Calculated properties

Calculations on a neutral He interstitial defect in AuAg (P-3m1, #164) (periodic cell with 36 atoms) with r2SCAN+rVV10 (remark: doubtful) yield a D(E) averaged from about 0.4 eV below to about 0.4 eV above EF of 0.306 states/eV per atom.
Calculations on TaN (P-62m) with DFT (PBEsol) yield a D(E) averaged from about 0.4 eV below to about 0.4 eV above EF of 0.104 states/eV per atom.
With r2SCAN+D3(BJ)-ATM, we obtain for a neutral W-on-Ti antisite in Ta3WTi2C6 (P-1, #2) (periodic cell with 24 atoms) a D(E) averaged from about 0.4 eV below to about 0.4 eV above EF of 0.298 states/eV per atom.
With hybrid DFT (HSE06), we obtain for a neutral vacant Zn site in Hf2ZnC (P21/m, #11) (periodic cell with 32 atoms) a D(E) averaged from about 0.4 eV below to about 0.4 eV above EF of 0.332 states/eV per atom.
Calculations on PdRhRu12 (P2/m, #10) with hybrid DFT (HSE06) yield a D(E) averaged from about 0.4 eV below to about 0.4 eV above EF of 0.847 states/eV per atom and a PdRu6–RhRu6 mixing energy (R-3m endmembers as reference) of 8.469 meV per atom.
Calculations on a Co atom occupying a Pt lattice site in Ba6PtAs2 (P-1, #2) (site fraction 1/4) with vdW-DF2 yield a D(E) averaged from about 0.4 eV below to about 0.4 eV above EF of 0.750 states/eV per atom.
Calculations on a Cl atom occupying an O lattice site in Sc2AsO (R-3m, #166) (with 25% chlorine) with AM05 yield a D(E) averaged from about 0.4 eV below to about 0.4 eV above EF of 0.384 states/eV per atom.
Calculations on a neutral Rh-on-Nb antisite in NbRh5Si (P4/mmm, #123) (periodic cell with 28 atoms) with DFT (PBEsol) yield a D(E) averaged from about 0.4 eV below to about 0.4 eV above EF of 0.856 states/eV per atom.
Calculations on a Cs atom occupying a K lattice site in K2HfNbO6 (Fm-3m, #225) (site fraction 1/8) with r2SCAN+SOC yield a D(E) averaged from about 0.4 eV below to about 0.4 eV above EF of 0.528 states/eV per atom.
Calculations on a neutral vacant Al site (8-fold site) in RhPt4Al5 (P4/m, #83) (periodic cell with 30 atoms) with DFT (r2SCAN) yield a D(E) averaged from about 0.4 eV below to about 0.4 eV above EF of 0.399 states/eV per atom.
Calculations on YRu6P4 (P-6m2, #187) with DFT (r2SCAN) yield a D(E) averaged from about 0.4 eV below to about 0.4 eV above EF of 0.434 states/eV per atom.
Calculations on a neutral Ni vacancy in Hf3Ni4Si4 (Immm) (33-atom cell) with DFT (r2SCAN) yield a D(E) averaged from about 0.4 eV below to about 0.4 eV above EF of 0.371 states/eV per atom.
Calculations on a neutral vacant Zn site (4-fold site) in La2Cu4Zn3Ga (P-4m2, #115) (periodic cell with 30 atoms) with DFT-LDA yield a D(E) averaged from about 0.4 eV below to about 0.4 eV above EF of 0.654 states/eV per atom.
Calculations on a neutral vacant vanadium site in V6PtGa (Pm-3, #200) (periodic cell with 32 atoms) with DFT (PBEsol) yield a D(E) averaged from about 0.4 eV below to about 0.4 eV above EF of 1.167 states/eV per atom.
With DFT (PBEsol), we obtain for TiTa2Nb2C4 (Cm, #8) a D(E) averaged from about 0.4 eV below to about 0.4 eV above EF of 0.420 states/eV per atom and a TiNb4C4–TiTa4C4 mixing energy (I4/m endmembers as reference) of -2.113 meV per atom.
Calculations on a neutral vacant S site (next to 1 Cu and 3 Mn) in CuMn5S8 (F-43m, #216) (periodic cell with 28 atoms) with hybrid DFT (HSE06) yield a D(E) averaged from about 0.4 eV below to about 0.4 eV above EF of 0.231 states/eV per atom, a spin polarisation of the electronic states near the Fermi level of 99.11 %, a total spin magnetic moment of the cell of 22 μB and a maximum atom-resolved spin moment of 3.886 μB.
With r2SCAN+SOC, we obtain for CaMg2Au2 (P4/mmm, #123) a D(E) averaged from about 0.4 eV below to about 0.4 eV above EF of 0.420 states/eV per atom.
With DFT (PBEsol), we obtain for Na substituting for Cu (site 2 of 2) in Cu3SbSe4 (I-42m) (1 in 12) a D(E) averaged from about 0.4 eV below to about 0.4 eV above EF of 0.397 states/eV per atom.
Calculations on Ti3Ni (P4/mmm) with SG4 yield a D(E) averaged from about 0.4 eV below to about 0.4 eV above EF of 1.203 states/eV per atom.
Calculations on a neutral vacant Te site (4-fold site) in Sc3Te4 (Pbam, #55) (periodic cell with 28 atoms) with DFT-LDA yield a D(E) averaged from about 0.4 eV below to about 0.4 eV above EF of 0.589 states/eV per atom.
Calculations on an Al atom occupying a Ga lattice site (5-fold site) in Y3Au7Ga4 (P-1, #2) (site fraction 1/8) with DFT (PBEsol) yield a D(E) averaged from about 0.4 eV below to about 0.4 eV above EF of 0.483 states/eV per atom.
With DFT (r2SCAN), we obtain for a P atom occupying a Te lattice site (site 1 of 4) in Sn5Te7 (P-3m1, #164) (site fraction 1/21) a D(E) averaged from about 0.4 eV below to about 0.4 eV above EF of 0.425 states/eV per atom.
Calculations on Cd substituting for Mg in MgYNiCu (F-43m) (1 in 8) with DFT (PBEsol) yield a D(E) averaged from about 0.4 eV below to about 0.4 eV above EF of 0.663 states/eV per atom.
Calculations on a Pd atom occupying a Mo lattice site in α-molybdenum diboride (P6/mmm, #191) (with 4.17% palladium) with DFT (PBEsol) yield a D(E) averaged from about 0.4 eV below to about 0.4 eV above EF of 0.435 states/eV per atom.
Calculations on W substituting for Pt in L12 Fe3Pt (Pm-3m) (1 in 8) with DFT-LDA yield a D(E) averaged from about 0.4 eV below to about 0.4 eV above EF of 1.583 states/eV per atom, a spin polarisation of the electronic states near the Fermi level of 6.55 %, a total spin magnetic moment of the cell of 48.32 μB and a maximum atom-resolved spin moment of 2.075 μB.
With DFT (PBEsol), we obtain for a neutral vacant Cl site (site 2 of 3) in La4InCl5 (C2/m, #12) (periodic cell with 30 atoms) a D(E) averaged from about 0.4 eV below to about 0.4 eV above EF of 0.637 states/eV per atom.
Calculations on a neutral Y vacancy in Y2Ir3Ga (R-3m) (24-atom cell) with hybrid DFT (HSE06) (remark: doubtful: the average over energy may be far from the value at the Fermi level itself, and can even change the other way) yield a D(E) averaged from about 0.4 eV below to about 0.4 eV above EF of 0.480 states/eV per atom.
With DFT (PBEsol), we obtain for a Co atom occupying a Pd lattice site (next to 8 Mg, 1 Ni and 5 Pd) in Mg5Pd4Ni (P4/mmm, #123) (site fraction 1/16) (remark: doubtful: it relaxed to a cell whose proportions differ from the given one's by over 8%) a D(E) averaged from about 0.4 eV below to about 0.4 eV above EF of 0.374 states/eV per atom.
With optB88-vdW, we obtain for a Cl atom occupying a B lattice site in platinum monoboride (R-3m, #166) (site fraction 1/14) a D(E) averaged from about 0.4 eV below to about 0.4 eV above EF of 0.271 states/eV per atom.
With DFT-LDA, we obtain for Fe2Co3Pt2 (C2/m, #12) a D(E) averaged from about 0.4 eV below to about 0.4 eV above EF of 1.258 states/eV per atom, a spin polarisation of the electronic states near the Fermi level of -29.77 % and a maximum atom-resolved spin moment of 2.593 μB.
Calculations on a La atom occupying a Zr lattice site in ZrWMo2S8 (P3m1, #156) (site fraction 1/4) with rev-vdW-DF2 yield a D(E) averaged from about 0.4 eV below to about 0.4 eV above EF of 0.118 states/eV per atom.
Calculations on a Cu atom occupying a Cr lattice site in Nb6MoCr (I4/mmm, #139) (site fraction 1/4) with DFT (r2SCAN) yield a D(E) averaged from about 0.4 eV below to about 0.4 eV above EF of 1.008 states/eV per atom.